Task: estimate the GGA-PBEsol result for diffusion of Co along the Σ3 (111) symmetric tilt grain boundary with a [1-10] tilt axis in bcc Nb (remark: the same calculation in r2SCAN missed its lab check; the interface's composition is only metastable; a lower structure of the clean boundary exists).
Answer: Co_Nb–V_Nb pair migration barrier along [1-10] 1.94 eV, Co_Nb–V_Nb pair migration barrier along [11-2] 1.97 eV, energy barrier for Co interstitial or interstitialcy migration along [1-10] 2.02 eV and energy barrier for Co interstitial or interstitialcy migration along [11-2] 2.02 eV